ωB97M-V/SMD//B3LYP-D4 with 12 explicit outer waters and a learned potential's vibrations run on aqueous conversion of [WO3(OH)]⁻ (tetrahedral, singlet) to [WO2(OH)3(H2O)]⁻ (octahedral, singlet), atom balance closed with H2O(liq) (remark: not checked against measurements; unsure by about 10 kJ/mol) finished: standard Gibbs energy change at 25 °C = 12.0 kJ/mol
r²SCAN-D4//ωB97X-D3(BJ) run on the gas-phase dissociation ZrCl3(NC4H8) → ZrCl3 + NC4H8, ligand: pyrrolidino (remark: not checked against measurements) finished: bond dissociation energy D_0 = 3.64 eV
HSE06-D3//r²SCAN+rVV10 run on Ta(NMe2)5 adsorbed on bare amorphous InGaZnO4, molecular adsorption, coverage 0.86 nm⁻² (remark: not checked against measurements; partly dissociated, with a bond stretched by over 18%; one small patch, and a learned potential made the glass; at best metastable, as a reacted form is lower in r2SCAN+rVV10; a bond of the surface opens) finished: E_slab+ads − E_slab − E_ads,free = -3.56 eV
BEEF-vdW on rescaled rev-vdW-DF2 geometries run on subsurface N_i beneath Ni/Si-terminated NiSi(111), axes b < a < c, the most weakly bound atom of an adsorbed layer of 5.2 N atoms/nm² (4 per cell), with the others left on the surface, most stable site 2.15 to 4.3 Å deep (remark: the same calculation in rev-vdW-DF2 missed its lab check on pure metals; the layer reconstructs the surface, and other reconstructions may be lower) finished: energy relative to the N adatom = 2.30 eV
B2GP-PLYP-D3(BJ)//ωB97X-D3(BJ) run on reaction IrI2(g) + e⁻ → IrI⁺(g) + I(g) + 2e⁻ (remark: not checked against measurements; includes a large, rough spin-orbit shift) finished: reaction threshold energy from thermochemistry at 0 K = 11.31 eV
PBEsol ΔSCF on r²SCAN geometries run on alpha-quartz SiO2 [P3221], substitutional F on the O site complexed with an O vacancy, charge -1, atom: O with 2 Si at 1.59 to 1.75 Å, 2.4 Å from the defect (remark: such values missed their lab check) finished: O 1s core-level shift (CLS) referenced to the ideal bulk crystal = -2.21 eV
r²SCAN+rVV10 run on wurtzite AlN with Mg on 8.33% of the cation sites and Ti on 8.33% of the cation sites, stress-free, one quasi-random Al40Mg4Ti4N48 cell finished: theoretical density = 3.306 g/cm3, effective polar phonon frequency perpendicular to the c axis = 650 cm^-1, effective polar phonon frequency (∥ c) = 567 cm^-1
HSE06 on r²SCAN geometries run on amorphous indium gallium zinc oxide with an atomic ratio of In:Ga:Zn = 3:1:2, O atom (bonded to 3 In and 1 Ga; 3.83 Å from the defect) at interstitial H (charge +1; as a hydroxyl; nearest metals Zn at 2.3 Å, Ga at 2.4 Å, Zn at 2.7 Å, In at 2.8 Å and Ga at 2.9 Å) (remark: such values missed their lab check; a learned potential made the glass; the sign means little, as η is near 1) finished: C_Q (e²qQ/h) of ¹⁷O = -3.60 MHz
CCSD(T)//ωB97X-D3(BJ) run on H⁻ + CH2C⁺ ion-pair channel of gas-phase C2H3 under electron impact, parent molecule: vinyl radical (remark: not checked against measurements) finished: reaction threshold energy from thermochemistry at 0 K = 13.94 eV
HSE06 run on sapphire (Al2O3), interstitial Au, total magnetization (μB): 0 for q = +1, 1 for q = 0, metastable minimum for q = 0 (remark: one charge is never the lowest (negative U); it has rearranged away from the named sites) finished: configuration-coordinate difference ΔQ between the q = +1 and q = 0 equilibrium geometries = 4.43 amu^½ Å, largest shift in atomic position between the relaxed +1 and 0 charge states = 0.40 Å
ωB97M-V/SMD//B3LYP-D4 with no outer waters run on [NbO(C5H7O2)(OH)2(H2O)](aq), distorted octahedral, singlet, ligand bound by 2 carbonyl O; ligand, in any protonation state: acetylacetonate finished: ε_HOMO = -9.220 eV, E(LUMO) (may correspond to a diffuse state) = 0.202 eV, continuum solvation energy = -118.3 kJ/mol, dipole moment = 12.55 D
ωB97M-V/SMD//B3LYP-D4 with 12 explicit outer waters plus a DLPNO-CCSD(T) correction found without them run on reaction [Sb(OH)3] + NH3 ⇌ [Sb(NH3)(OH)3] in aqueous solution (remark: not checked against measurements, and ωB97M-V/SMD's mean absolute error on binding constants is 1.8 log units) finished: logarithm of the equilibrium constant (log_10 K) at 25 °C = -0.6
r²SCAN run on amorphous indium gallium zinc oxide with an atomic ratio of In:Ga:Zn = 2:1:2, Zn atom (bonded to 4 O; 2.40 Å from the defect) at interstitial H (charge -1; as a hydroxyl; nearest metals Zn at 2.4 Å, In at 2.5 Å, Zn at 2.7 Å, Zn at 2.7 Å and In at 2.9 Å) (remark: such values missed their lab check; a learned potential made the glass; metals trap two of the electrons, and in HSE06 such forms are almost never as stable as charge +1; includes a lasting rearrangement of the glass; the sign means little, as η is near 1) finished: C_Q(⁶⁷Zn) = -16.1 MHz, η (EFG) = 0.95
r²SCAN-D4/SMD//B3LYP-D4 with 12 explicit outer waters run on reaction of [Ru(H2O)6]²⁺ with C3H4N2 in water to give [Ru(C3H4N2)(H2O)5]²⁺ and H2O, ligand, in any protonation state: imidazole (remark: the same calculation in ωB97M-V/SMD missed its lab check; the method's mean absolute error on like measurements is 1.9 log units; a structure keeps a stray imaginary mode) finished: log K for binding at 25 °C = 11.1
scalar-relativistic LDA run on an isolated pair of neutral Ru and Ir atoms, lowest electronic state found, classical scattering by the repulsive part of the potential, by centre-of-mass energy (remark: not checked against measurements) finished: momentum-transfer cross section at 100 eV = 4.76 Å², momentum-transfer cross section at 300 eV = 3.30 Å², momentum-transfer cross section at 1000 eV = 1.99 Å², momentum-transfer cross section at 3000 eV = 1.13 Å²
RPBE run on β-brass (CuZn) [Pm-3m] (remark: not checked against measurements) finished: resistivity–mean free path product, constant-λ approximation = 7.40 ×10⁻¹⁶ Ω m²
PBEsol run on H-terminated Si(001)-(2×1), band of the scissor of BH2 bonded to two Ge (one mode per cell) at the reacting site after the step BH3(g) + H* → BH2* + H2(g) (at a surface Ge atom next to Ge), simulation cell of 2.4 nm² (remark: the product may have lower forms) finished: band position (harmonic approximation) = 1026 cm^-1
B2GP-PLYP-D3(BJ)//ωB97X-D3(BJ) run on gas-phase DEA channel Ti(NH2)4 + e⁻ → Ti(NH2)3⁻ + NH2 (remark: not checked against measurements; a ground state's spin is unsure) finished: reaction threshold energy from thermochemistry at 0 K = 3.95 eV
ωB97M-V/SMD//B3LYP-D4 run on water attack facilitated by H3PO4(aq) on the SiN_x model cluster Si(NH2)2F-NH2 with rupture of the Si–N bond, 1 M etchant, 3 more waters treated explicitly, associative channel (remark: this method missed its lab check; ωB97M-V's Si-N barriers are far below those from measured etch rates) finished: ΔG‡ component at 25 °C from the electronic energy in vacuum = 125.8 kJ/mol, continuum solvation contribution to the Gibbs energy of activation at 25 °C = -27.6 kJ/mol, contribution of the zero-point energy change to the free energy of activation at 25 °C = -0.2 kJ/mol, finite-temperature enthalpy correction to the Gibbs free energy barrier (without ZPVE) at 25 °C = -3.1 kJ/mol, −TΔ‡S (25 °C) = 4.6 kJ/mol
scalar-relativistic LDA run on neutral Be atom interacting with a neutral N atom in vacuum, lowest-lying state found, central collision (b = 0), energy in the centre-of-mass frame (remark: not checked against measurements) finished: turning-point distance for a collision energy of 1000 eV = 0.1697 Å, turning-point distance for a collision energy of 3000 eV = 0.0836 Å
HSE06 run on 4H-SiC, substitutional Cl on the C site complexed with a Si vacancy, 4H polytype, charge +2, spin 3/2, on the hexagonal site of Si and the quasi-cubic site of C, about Cs symmetry, nucleus: Si with 4 C at 1.84 to 1.89 Å, 1.84 Å from the atom with the most spin, mean of 4 alike (remark: a state with opposed spins is lower; the ground state is unsure; the isotropic part lacks core polarization) finished: ²⁹Si isotropic hyperfine coupling constant = 11.0 MHz, anisotropic part b of the silicon-29 hyperfine interaction (where A∥ = a + 2b) = 0.23 MHz
PBEsol run on O at the Σ5 (210)[001] symmetric tilt grain boundary in bcc Mo, one solute atom per 0.89 nm² (remark: only its sign in r2SCAN was checked against measurements) finished: change in Griffith work of interfacial separation per solute atom (Rice-Wang, negative if embrittling), solute at the energetically preferred site on either fracture surface = -2.18 eV
r²SCAN + Boltzmann transport with a constant mean free path run on KZrS2 [R-3m], after r2SCAN structural relaxation (remark: this method missed its lab check; the lattice has imaginary phonons at 295 K in one or more functionals; so anisotropic that a polycrystal's value can lie far from the mean) finished: effective carrier density derived from the magnitude of the averaged Hall coefficient at 295 K = 1.77 ×10²² cm⁻³, 295 K Hall mobility per nm of MFP = 1.76 cm2/V·s
ωB97M-V//ωB97X-D3(BJ) run on loss of H⁻ from SiH2(NSi2H6) on gas-phase electron attachment to leave neutral SiH(NSi2H6) (remark: not checked against measurements) finished: reaction threshold energy from thermochemistry at 0 K = 1.43 eV
PBEsol ΔSCF on r²SCAN+rVV10 geometries run on hydroxylated monoclinic HfO2(-111) surface (2.3 terminal OH/nm², 2.3 bridging OH/nm²), F atom (bonded to 2 Hf of the surface) of reacted ClF3 (split into ClF2 (on Hf) and F (on Hf)), coverage 0.76 × 10¹⁴ cm⁻² (remark: its lab check passed, but had no case like this; other products may be lower) finished: F 1s XPS binding energy referred to the vacuum level of the surface before adsorption and calibrated to a single measured peak = 689.84 eV
HSE06 on r²SCAN geometries run on amorphous In-Ga-O with In:Ga = 1:1, Ga atom (bonded to 5 O; to 4 O without the defect; 3.61 Å from the defect) at interstitial H (charge -1; as H on metal; nearest metals In at 1.7 Å, In at 2.0 Å, Ga at 3.2 Å, Ga at 3.5 Å and In at 3.5 Å) (remark: such values missed their lab check; a learned potential made the glass; usually not the lowest form at this charge; includes a lasting rearrangement of the glass) finished: C_Q (e²qQ/h) of ⁷¹Ga = -18.1 MHz
PBEsol on r²SCAN+rVV10 geometries run on a free-standing (110) film of 8 cation layers cut from anatase (I41/amd) TiO2, bare (remark: not checked against measurements) finished: specific surface energy (mean of both faces) = 1.2 J/m2, absolute vacuum-level difference between the two surfaces = 0.00 eV
PBEsol run on wurtzite AlN doped with 37.5% Sc on the cation sites, fully relaxed, single Al30Sc18N48 SQS finished: √(C_33^D/ρ) = 8.20 km/s
PBE0-D3(BJ)//ωB97X-D3(BJ) run on gaseous SbOBr2, name: dibromooxoantimony (remark: not checked against measurements; not a one-electron transition, so may not be a spectrum's first strong band) finished: VIE = 10.07 eV
r²SCAN run on amorphous indium gallium zinc oxide with an atomic ratio of In:Ga:Zn = 2:1:1, O atom (bonded to 3 In and 1 Ga; to 2 In and 1 Ga without the defect; 2.69 Å from the defect) at an O vacancy holding two H (charge 0; as two H on metals; the missing O was bonded to 4 In; nearest metals In at 1.9 Å, In at 2.4 Å, In at 2.6 Å, In at 3.5 Å and In at 3.6 Å) (remark: not checked against measurements; a learned potential made the glass; includes a lasting rearrangement of the glass; with the core hole its sign may differ) finished: initial-state O 1s core-level binding energy shift relative to the O average in the defect-free film = 0.59 eV, initial-state O 1s core-level binding energy shift relative to the same atom in the defect-free structure = 0.88 eV
PBEsol run on perovskite SrTiO3 supercell of 8 formula units with 1 Ti replaced by Y and 1 H added interstitially, most stable configuration found, fully relaxed, P1 symmetry, pseudocubic a ≤ b ≤ c, clamped single-domain values at 0 K (remark: the same calculation in r2SCAN+rVV10 missed its lab check; the cell is polar, so this may be a frozen ferroelectric's response; omits the quantum motion that keeps real SrTiO3 non-polar) finished: mean static relative permittivity = 60.6, static relative permittivity along the a axis = 65.5, static ε_r along b = 79.9, static relative permittivity along the c axis = 36.4
optB88-vdW//rev-vdW-DF2 run on BF3 on the (110) surface of tungsten (remark: the same calculation in rev-vdW-DF2 missed its lab check) finished: chemisorption or physisorption energy (negative if bound) = -0.63 eV, formation energy E_f with respect to gaseous HF, BH3 and H2 = -4.86 eV